Compound, System, Functional, Remark, Result
gas-phase proton-transfer reaction SnH3(CH3) + H2 → SnH4 + CH4, -, ωB97M-V//ωB97X-D3(BJ), this method missed its lab check on activation energies, enthalpy of the singlet transition state relative to the separated reactants at 298 K 289.7 kJ mol⁻¹
gas-phase oxidative addition Rh(C2H4)2(acac) + HI → RhH(C2H4)2(acac)I, acac: acetylacetonate, PBE0-D3(BJ)//ωB97X-D3(BJ), "the same calculation in ωB97M-V missed its lab check on activation energies; part of the path wasn't followed, so the barrier may be higher", enthalpy of the singlet transition state relative to the separated reactants at 298 K -2.4 kJ mol⁻¹
the gas-phase protolysis BBr2OCH3 + CH3OH → BBr(OCH3)2 + HBr, -, ωB97M-V//ωB97X-D3(BJ), this method missed its lab check on activation energies, enthalpy of the singlet transition state relative to the separated reactants at 298 K 0.2 kJ mol⁻¹
gas-phase proton-transfer reaction W(OH)2Cl3 + H2O → W(OH)3Cl2 + HCl, -, r2SCAN-D4//ωB97X-D3(BJ), the same calculation in ωB97M-V missed its lab check on activation energies; the saddle lies below the separated products; strong spin-orbit coupling is left out, activation enthalpy at 298 K relative to the separated reactants on the doublet surface -6.3 kJ mol⁻¹
"H + Al(C2H5)3 → H2 + Al(CH3CH)(C2H5)2 (abstraction, gas phase)", -, ωB97M-V//ωB97X-D3(BJ), this method missed its lab check on activation energies, activation enthalpy at 298 K relative to the separated reactants on the doublet surface 16.8 kJ mol⁻¹
vapor-phase SiF2 insertion into a bond of WOF4 producing WO(SiF3)F3, -, PBE0-D3(BJ)//ωB97X-D3(BJ), the same calculation in ωB97M-V missed its lab check on activation energies, enthalpy of the singlet transition state relative to the separated reactants at 298 K -12.2 kJ mol⁻¹
the gas-phase ligand exchange CuI + SiCl4 → CuCl + SiCl3I, -, PW6B95-D3(BJ)//ωB97X-D3(BJ), not checked against measurements; the saddle lies below the separated products, enthalpy of the singlet transition state relative to the separated reactants at 298 K 43.8 kJ mol⁻¹
gas-phase oxidative addition Rh(C2H4)2(acac) + CH3OH -> RhH(C2H4)2(CH3O)(acac) (acac = acetylacetonate), acac: acetylacetonate, r2SCAN-D4//ωB97X-D3(BJ), the same calculation in ωB97M-V missed its lab check on activation energies, enthalpy of the singlet transition state relative to the separated reactants at 298 K 122.9 kJ mol⁻¹
gas-phase insertion TaH3Cp2 + GeH2 → TaH2(GeH3)Cp2, -, r2SCAN-D4//ωB97X-D3(BJ), the same calculation in ωB97M-V missed its lab check on activation energies, enthalpy of the singlet transition state relative to the separated reactants at 298 K -103.1 kJ mol⁻¹
gas-phase oxidative addition Ru(Me-amd)2(CO) + Si2H6 → Ru(Me-amd)2(SiH3)2(CO), "Me-amd: N,N'-dimethylacetamidinate", ωB97M-V//ωB97X-D3(BJ), this method missed its lab check on activation energies, enthalpy of the singlet transition state relative to the separated reactants at 298 K -24.1 kJ mol⁻¹
gas-phase protolysis Pt(CH3)3Cp + N2H4 → Pt(NH2NH)(CH3)3 + CpH, -, PW6B95-D3(BJ)//ωB97X-D3(BJ), the same calculation in ωB97M-V missed its lab check on activation energies; the saddle lies below the separated products, enthalpy of the singlet transition state relative to the separated reactants at 298 K 94.2 kJ mol⁻¹
formation of RhH(CH3O)Cl(PF3) from RhCl(PF3) and CH3OH by gas-phase oxidative addition, -, PBE0-D3(BJ)//ωB97X-D3(BJ), the same calculation in ωB97M-V missed its lab check on activation energies, 298 K activation enthalpy for the triplet channel measured from the separated-reactant asymptote 111.5 kJ mol⁻¹
the gas-phase protolysis Zr(NH2)Cl3 + NH3 → Zr(NH2)2Cl2 + HCl, -, r2SCAN-D4//ωB97X-D3(BJ), the same calculation in ωB97M-V missed its lab check on activation energies; the saddle lies below the separated products; a lower saddle may exist, enthalpy of the singlet transition state relative to the separated reactants at 298 K 76.3 kJ mol⁻¹
gas-phase proton-transfer reaction Ga(C2H5)2I + HI → Ga(C2H5)I2 + C2H6, -, CCSD(T)//ωB97X-D3(BJ), "the same calculation in ωB97M-V missed its lab check on activation energies; its basis overbinds saddles with such heavy atoms, so the barrier is probably too low", enthalpy of the singlet transition state relative to the separated reactants at 298 K 25.4 kJ mol⁻¹
gas-phase oxidative addition Ru(cod)(CO)2 + CH3CH2I → Ru(C2H5)(cod)I(CO)2, "cod: 1,5-cyclooctadiene", ωB97M-V//ωB97X-D3(BJ), this method missed its lab check on activation energies; backside and radical paths weren't searched, enthalpy of the singlet transition state relative to the separated reactants at 298 K 60.9 kJ mol⁻¹
the gas-phase abstraction WH2Cp2 + F → WHCp2 + HF, -, PW6B95-D3(BJ)//ωB97X-D3(BJ), the same calculation in ωB97M-V missed its lab check on activation energies; strong spin-orbit coupling is left out, activation enthalpy at 298 K relative to the separated reactants on the doublet surface -189.4 kJ mol⁻¹